Formula  Case  Theory  Surface energy γ [J/m2]
β-AgAlO₂  (100) face, film 8.0 angstroms in thickness  r2SCAN+D3(BJ)-ATM  1.41